1. 4-atom Mo cluster on CH3-covered Si(111) with full coverage of one CH3 on each top-layer Si atom, unreacted with the surface: rev-vdW-DF2 (remark: the same calculation in r2SCAN+rVV10 missed its lab check; may include a change of the surface itself; rests on an intact structure that is metastable against reacting with the surface) energy of the heaped or upright form less the flat-lying form -0.39 eV
2. InP(110)-supported Cu_4 cluster (bare support), unreacted with the surface: HSE06+D3(BJ)//r2SCAN+rVV10 (remark: the same calculation in r2SCAN+rVV10 missed its lab check; an atom lies within the surface; rests on an intact structure that is metastable against reacting with the surface) energy of the heaped or upright form less the flat-lying form -0.52 eV
3. Ru_3 on 2D hexagonal BN (monolayer), unreacted with the surface: DFT-PBEsol (remark: the same calculation in r2SCAN+rVV10 missed its lab check) energy of the heaped or upright form less the flat-lying form -0.77 eV
4. Rh6/Mo(110), unreacted with the surface: DFT-PBEsol (remark: the same calculation in r2SCAN+rVV10 missed its lab check) energy of the heaped or upright form less the flat-lying form 2.73 eV
5. Ru_2 on TiN(111) whose next N layer is fully replaced by NH, unreacted with the surface: r2SCAN+rVV10 (remark: this method missed its lab check; rests on an intact structure that is metastable against reacting with the surface; an idealized termination) energy of the heaped or upright form less the flat-lying form -0.49 eV
6. Pt6/Cu(100), unreacted with the surface: RPBE (remark: the same calculation in r2SCAN+rVV10 missed its lab check; a larger cell may hold a lower, longer shape; rests on an intact structure that is metastable against reacting with the surface) energy of the heaped or upright form less the flat-lying form 0.73 eV
7. Ni_4 on single-layer WSe2, unreacted with the surface: HSE06+D3(BJ)//r2SCAN+rVV10 (remark: the same calculation in r2SCAN+rVV10 missed its lab check; rests on an intact structure that is metastable against reacting with the surface; the flat form isn't level) energy of the heaped or upright form less the flat-lying form -0.31 eV
8. TaC(100)-supported Au_5 cluster (bare support), unreacted with the surface: DFT-PBEsol (remark: the same calculation in r2SCAN+rVV10 missed its lab check; a larger cell may hold a lower, longer shape) energy of the heaped or upright form less the flat-lying form -0.45 eV
9. RuO2(110)-supported Ru_4 cluster (bare support), unreacted with the surface: DFT-PBEsol (remark: the same calculation in r2SCAN+rVV10 missed its lab check; the slab's magnetism may be an artefact) energy of the heaped or upright form less the flat-lying form 0.62 eV
10. a 2-atom Co cluster on monolayer 1T-PtSe2, unreacted with the surface: DFT-PBEsol (remark: the same calculation in r2SCAN+rVV10 missed its lab check; rests on an intact structure that is metastable against reacting with the surface) energy of the heaped or upright form less the flat-lying form 0.76 eV
11. Co4/Rh(111), unreacted with the surface: RPBE (remark: the same calculation in r2SCAN+rVV10 missed its lab check; the program warned about an electronic state) energy of the heaped or upright form less the flat-lying form 0.71 eV
12. GaN(10-10)-supported Co_5 cluster (bare support), unreacted with the surface: rev-vdW-DF2 (remark: the same calculation in r2SCAN+rVV10 missed its lab check; its magnetic state differs between methods) energy of the heaped or upright form less the flat-lying form 0.51 eV
13. 3-atom Ni nanocluster on the hydroxylated α-Al2O3(0001) surface carrying 15.3 bridging OH per nm², unreacted with the surface: r2SCAN+rVV10 (remark: this method missed its lab check; the flat form isn't level) energy of the heaped or upright form less the flat-lying form -0.14 eV
14. a 4-atom Ta cluster on monolayer WS2, unreacted with the surface: HSE06+D3(BJ)//r2SCAN+rVV10 (remark: the same calculation in r2SCAN+rVV10 missed its lab check; rests on an intact structure that is metastable against reacting with the surface; the program warned about an electronic state) energy of the heaped or upright form less the flat-lying form -1.78 eV
15. Rh6/Ta(110), unreacted with the surface: DFT-PBEsol (remark: the same calculation in r2SCAN+rVV10 missed its lab check) energy of the heaped or upright form less the flat-lying form 3.15 eV
16. Au_6 supported on non-terminated Ge(100) with a p(2×2) buckled-dimer structure, unreacted with the surface: rev-vdW-DF2 (remark: the same calculation in r2SCAN+rVV10 missed its lab check; rests on an intact structure that is metastable against reacting with the surface) energy of the heaped or upright form less the flat-lying form 0.70 eV
17. In_4 cluster adsorbed on bare tetragonal W2N(001) adopting the β-Mo2N structure, unreacted with the surface: DFT-PBEsol (remark: the same calculation in r2SCAN+rVV10 missed its lab check; the surface is metastable, as it has a lower form) energy of the heaped or upright form less the flat-lying form 0.80 eV
18. W_3 on θ-TaN(0001) terminated by 1 ML NH at the next N sites, unreacted with the surface: RPBE (remark: the same calculation in r2SCAN+rVV10 missed its lab check; rests on an intact structure that is metastable against reacting with the surface; an idealized termination) energy of the heaped or upright form less the flat-lying form -3.05 eV
19. supported W_4 cluster on bare β-phase Si3N4(0001), unreacted with the surface: DFT-PBEsol (remark: the same calculation in r2SCAN+rVV10 missed its lab check; the surface is metastable, as it has a lower form; the flat form isn't level) energy of the heaped or upright form less the flat-lying form -0.64 eV
20. Ir5/Co(0001), unreacted with the surface: RPBE (remark: the same calculation in r2SCAN+rVV10 missed its lab check; a larger cell may hold a lower, longer shape; rests on an intact structure that is metastable against reacting with the surface) energy of the heaped or upright form less the flat-lying form 0.83 eV
21. Cu4/W(110), unreacted with the surface: RPBE (remark: the same calculation in r2SCAN+rVV10 missed its lab check) energy of the heaped or upright form less the flat-lying form 1.04 eV
22. Rh6/Pt(111), unreacted with the surface: RPBE (remark: the same calculation in r2SCAN+rVV10 missed its lab check; the program warned about an electronic state; its magnetic state differs between methods) energy of the heaped or upright form less the flat-lying form 0.75 eV
23. adsorbed iridium cluster of 5 atoms on clean monoclinic HfO2(-111), unreacted with the surface: rev-vdW-DF2 (remark: the same calculation in r2SCAN+rVV10 missed its lab check; the flat form isn't level) energy of the heaped or upright form less the flat-lying form -0.69 eV
24. AlN(10-10)-supported Pd_3 cluster (bare support), unreacted with the surface: DFT-PBEsol (remark: the same calculation in r2SCAN+rVV10 missed its lab check) energy of the heaped or upright form less the flat-lying form 1.39 eV
25. a 6-atom Ru cluster on bare CoSi2(111), ending in a Si-Co-Si trilayer, unreacted with the surface: r2SCAN+rVV10 (remark: this method missed its lab check; the flat form isn't level) energy of the heaped or upright form less the flat-lying form 1.35 eV
26. ZrN(100)-supported Ti_5 cluster (bare support), unreacted with the surface: RPBE (remark: the same calculation in r2SCAN+rVV10 missed its lab check) energy of the heaped or upright form less the flat-lying form -0.11 eV
27. Cu_3 on the (101) surface of α-cristobalite SiO2 bearing 4.9 Cl atoms per nm², unreacted with the surface: rev-vdW-DF2 (remark: the same calculation in r2SCAN+rVV10 missed its lab check; the flat form may be barely stable, or a saddle) energy of the heaped or upright form less the flat-lying form -0.46 eV
28. a 6-atom Ir cluster on bare MgO(100), unreacted with the surface: rev-vdW-DF2 (remark: the same calculation in r2SCAN+rVV10 missed its lab check) energy of the heaped or upright form less the flat-lying form -1.89 eV
29. a 2-atom Ir cluster on monolayer MoS2, unreacted with the surface: HSE06+D3(BJ)//r2SCAN+rVV10 (remark: the same calculation in r2SCAN+rVV10 missed its lab check; rests on an intact structure that is metastable against reacting with the surface) energy of the heaped or upright form less the flat-lying form 0.91 eV
30. Cu3/Ru(0001), unreacted with the surface: RPBE (remark: the same calculation in r2SCAN+rVV10 missed its lab check) energy of the heaped or upright form less the flat-lying form 1.25 eV
31. a 5-atom Mo cluster on monolayer 1T-SnS2, unreacted with the surface: r2SCAN+rVV10 (remark: this method missed its lab check; a much lower form may have been missed; a larger cell may hold a lower, longer shape; rests on an intact structure that is metastable against reacting with the surface; the flat form isn't level) energy of the heaped or upright form less the flat-lying form -0.95 eV
32. clean W-terminated WC(0001) surface with an adsorbed Cu_6 cluster, unreacted with the surface: RPBE (remark: the same calculation in r2SCAN+rVV10 missed its lab check; a larger cell may hold a lower, longer shape) energy of the heaped or upright form less the flat-lying form 0.57 eV